First-principles data

Formula, Space group, System, Theory, Remark, Result
second intermediate in the aqueous cleavage of the Si-O bond of SiF3-OZr(OH)3 (a cluster model of a silicate of Zr) by OH⁻, -, "3 further explicit waters, etchant at 1 mol/L, associative path; at this point: adduct", ωB97M-V/SMD//B3LYP-D4, -, Si-O Wiberg bond order (bond to the leaving group) 0.65; intrinsic atomic orbital charge on the central Si 2.00 e; intrinsic atomic orbital charge on the leaving O -0.87 e
In2O3 (Ia-3) with B on 6.25% of the In sites (1.9×10²¹ cm⁻³), -, "periodic array of neutral dopants, site beside 6 O, at the undoped r2SCAN lattice, site symmetry 1, no spin-orbit coupling", DFT (r2SCAN), "not checked against measurements; another form is close in energy, and other methods may prefer it", shift on doping of the lowest level into which the valence band edge splits -0.014 eV; spectral weight of the lowest level into which the valence band edge splits 13 %; shift on doping of the second-lowest level into which the valence band edge splits 0.063 eV; spectral weight of the second-lowest level into which the valence band edge splits 41 %; shift on doping of the third-lowest level into which the valence band edge splits 0.308 eV; spectral weight of the third-lowest level into which the valence band edge splits 8 %
Pt(111) (clean surface), -, "ordered monolayer of the phosphonic acid C6H2F5O3P (R-PO(OH)2 → RPO3H* + ½ H2, R = pentafluorophenyl)", BEEF-vdW on rev-vdW-DF2 geometries, "not checked against measurements; a small difference, which magnifies errors; at one density or more, includes a rearrangement of the surface", "reaction energy per added molecule (on going from 3.00 to 3.75 per nm², negative if favourable) -1.5 eV; reaction energy per added molecule (on going from 3.75 to 4.28 per nm², negative if favourable) 1.3 eV"
gaseous PH2(SMe), -, name: (methanethiolato)phosphine, binary-encounter-Bethe (BEB) theory on G0W0 levels//ωB97X-D3(BJ), this method missed its lab check, peak total electron-impact ionization cross section 11.8 Å²
monoclinic ZrO2, P21/c, "C on O's site next to N on O's site, charge +2, spin 1/2, on the O site with 3 Zr at a mean 2.09 Å and the O site with 3 Zr at a mean 2.09 Å, about C1 symmetry, nucleus: N with 1 C at 1.23 Å and 3 Zr at 2.28 to 2.66 Å, part of the defect, 1.23 Å from the atom with the most spin", hybrid DFT (HSE06), -, net p spin on the atom (in its PAW sphere) 0.104 electrons
α-cristobalite SiO2(101) with 4.9 single silanols per nm², -, "band of the antisymmetric C-H stretch of CH3 bonded to Si (6 modes per cell) at the reacting site before the step O-SiMe3* + SiH2Cl2 → O-SiH2Cl* + SiMe3Cl (earlier: SiMe3(NMe2) binds at O-H and loses NMe2 as HNMe2), 1.6 nm² cell", DFT-PBEsol, "not checked against measurements; rough, from few k-points", "infrared intensity (per cell, summed over both in-plane directions) 15 km/mol"
SrF2(111) surface, -, "reaction Sr(OiPr)* + F* + iPrOH(g) → Sr(OiPr)2* + HF(g) at a top Sr atom (originally bonded to 7 F), A = 1.29 nm² per surface cell", ωB97M-V//r2SCAN+rVV10, not checked against measurements, reaction energy of the ligand's uptake 0.66 eV
zircon-type HfSiO4, -, "complex formed by H at an interstitial site and La replacing Hf (H_i–La_Hf), charge -1, spin 1/2, about C1 symmetry, nucleus: Hf with 8 O at 2.10 to 2.40 Å, 4.07 Å from the atom with the most spin", PBEsol on HSE06 geometries, this charge is never the stable one; the isotropic part lacks core polarization, isotropic ¹⁷⁷Hf hyperfine coupling a 22.6 MHz; axial ¹⁷⁷Hf hyperfine coupling b (A∥ = a + 2b) 1.86 MHz
intermediate of the gas-phase protolysis HfI4 + (CH3)2NNH2 → Hf(CH3N(CH3)NH)I3 + HI, -, "spin multiplicity 1, reacting bonds limited to the existing H-N and the new Hf-N", PBE0-D3(BJ)//ωB97X-D3(BJ), not checked against measurements, enthalpy at 298 K relative to the separated reactants -13.3 kJ/mol
Mo, Im-3m, "interstitial carbon atom paired with a substitutional sulfur atom on the molybdenum site, pair at 1.77 Å in a cell of 108 lattice sites, no bridging host atoms, 5 Mo in the first shell of C", DFT (r2SCAN), -, displacement of S off the lattice site 0.60 Å
cubic diamond (C), -, "complex formed by S at a substitutional site and S at a substitutional site (S_C–S_C), charge +1, C2h symmetry, atom: one of the defect's two S, with 3 C and 1 S as neighbours", DFT (r2SCAN), -, "on-site force constant (stiffest axis, with all other atoms held) 87.8 eV/Å²; on-site force constant (middle axis, with all other atoms held) 34.4 eV/Å²; on-site force constant (softest axis, with all other atoms held) 32.8 eV/Å²"
CCCHCHCC(a) → CCHCHCC(a) + C(a) on the iridium (100) surface, -, -, RPBE//rev-vdW-DF2, not checked against measurements, reaction energy (each species adsorbed separately) -0.02 eV
a-InGaZnO (In:Ga:Zn = 1:2:1), -, "Ga atom (bonded to 4 O; 3.54 Å from the defect) at an O vacancy (charge +2; the missing O was bonded to 1 In, 2 Ga and 1 Zn; nearest metals In at 2.2 Å, Ga at 2.3 Å, Ga at 2.3 Å, Zn at 2.4 Å and Ga at 3.2 Å)", DFT (r2SCAN), such values missed their lab check; a learned potential made the glass; includes a lasting rearrangement of the glass, quadrupole coupling C_Q of ⁷¹Ga 15.1 MHz; field-gradient asymmetry η 0.66
monoclinic HfO2, -, "complex formed by Sr replacing Hf and S replacing O (Sr_Hf–S_O), charge 0, on the O site with 3 Hf at 2.04 to 2.14 Å, atom: Sr with 6 O at 2.26 to 2.48 Å and 1 S at 2.72 Å, part of the defect", HSE06 ΔSCF on r2SCAN geometries, "such values missed their lab check, which had only other elements", core-level Sr 3d binding-energy shift (relative to Sr on Hf's site at charge -2) 1.11 eV
Si-O bond cleavage in Si(C(CH3)3)(OH)2-OSiH3 by HF plus H3O⁺ in aqueous solution (low-k film or silane monolayer cluster model), -, "microsolvated by 3 additional H2O, c(preassociated etchant) = 1 mol/L, associative path", PBE0-D3(BJ)/SMD//B3LYP-D4, this method missed its lab check, Gibbs energy of the product complex relative to the separated reactants (25 °C) 8.8 kJ/mol
reaction Al(EtCp)(CH3)2* → Al(CH3)2* + (EtCp)* on Al-terminated Ni2Al3(10-11), -, -, RPBE//rev-vdW-DF2, -, energy of the transition state relative to the gas-phase reactant -0.16 eV
the reaction SiH2I2* → SiHI2* + H* on Si-terminated NiSi2(111) precovered with 15.6 Si per nm², -, 1.15 nm² cell, harmonic transition-state theory on r2SCAN+rVV10//rev-vdW-DF2, "the same calculation in rev-vdW-DF2 missed its lab check on clean surfaces' barriers; a lower path, on which other bonds change too, may exist; only an estimate, as no saddle converged", log10 of the forward rate constant in s⁻¹ (200 °C) 5.9; log10 of the forward rate constant in s⁻¹ (300 °C) 6.9; log10 of the forward rate constant in s⁻¹ (400 °C) 7.7; log10 of the reaction probability per collision from the gas (300 °C) -5.7
H_i near the a-HfO2/a-In2O3 interface, -, "within amorphous In2O3, 3.2 Å off interface 1, attached to 1 O in charge state q = +1, to 1 In in charge state q = -1, electron chemical potential at the VBM of a-In2O3, H2 molecules as reference", hybrid DFT (HSE06), one site in one model; not converged with the cell's size; not checked against measurements, formation energy (charge -1) 3.81 eV
"the second transition state in the aqueous oxidation of the Si-Si bond of SiH-Si at a corner of a ten-atom cage cut from silicon and capped with H, as on a (111) face (a cluster model of silicon) by H2O2 with F⁻", -, "3 further explicit waters, etchant at 1 mol/L, its parts already together, multistep oxidation; at this point: Si-O forms, Si-Si breaks, O-O breaks and 4 H transfers", ωB97M-V/SMD//B3LYP-D4, -, Si-Si Wiberg bond order (bond to the leaving group) 0.64; intrinsic atomic orbital charge on the central Si -0.01 e; intrinsic atomic orbital charge on the leaving Si 0.57 e; Si-O Wiberg bond order (forming bond) 0.17
Mo at the Si site near the interface of a-SiO2 on ML MoS2, -, "layer: amorphous SiO2, distance from interface 2: 6.9 Å, bonded atoms: 4 O", HSE06+D3(BJ), one site in one model; this method missed its lab check, isotropic Mo-95 hyperfine coupling of the atom with the most spin (charge state 0) 25.6 MHz
pristine Si(100) in the p(2×2) buckled-dimer reconstruction after an uptake of 16.9 F atoms nm⁻², -, "recoil ejection of F from the surface, kick along the outward normal to the F atom, which has 1 F-Si bond to the surface and is outermost, 1.18 nm² cell at 0 K, one trajectory after a recoil of 4.419 eV, the departing fragment being the kicked atoms with any ligands that hung on them, less any that have broken away", r2SCAN molecular dynamics, "may be off, as the trajectory didn't conserve energy well", magnetic moment within the departing fragment's atomic spheres (at 8.28 fs) 0.00 μB; magnetic moment within the departing fragment's atomic spheres (at 18.48 fs) 0.00 μB; magnetic moment within the departing fragment's atomic spheres (at 44.38 fs) 0.00 μB; magnetic moment within the departing fragment's atomic spheres (at 58.98 fs) 0.05 μB; magnetic moment within the departing fragment's atomic spheres (at 129.97 fs) 0.05 μB; magnetic moment within the departing fragment's atomic spheres (at 168.86 fs) 0.07 μB
BiSbTe3, P2/m, "Mo replacing Sb (Mo_Sb), ordered phase of the alloy", DD-RSH-CAM, -, "distance from the Mo atom to its nearest neighbour, Te (charge 0) 2.84 Å; displacement of the Mo atom from the lattice site (charge 0) 0.22 Å"
homogeneous gas-phase protolytic reaction between W(NH2)2Br3 and NH3 producing W(NH2)3Br2 and HBr, -, -, PBE0-D3(BJ)//ωB97X-D3(BJ), the same calculation in ωB97M-V missed its lab check on transition metals' reaction enthalpies; strong spin-orbit coupling is left out, reaction enthalpy at 298 K 32.5 kJ/mol
O vacancy near the interface of Al2O3/SiO2 on the Si(001) substrate, -, "0.9 Å into the amorphous SiO2 from interface 4, the lower (001) face of Si against SiO2, at a site bonded to 2 Si, Fermi level at the VBM of Si, against O2 molecules", HISS, one site in one model; includes a wider rearrangement of the stack; not checked against measurements, formation energy (charge +2) 6.73 eV